formula, space group, case, theory, volume [Å³/atom]
Ag₄Mg₅Tl, P4/mmm, -, SCAN+rVV10, 18
Cd₃S₂Te, Cm, +4.5% (001) biaxial strain, Stillinger-Weber (force field), 29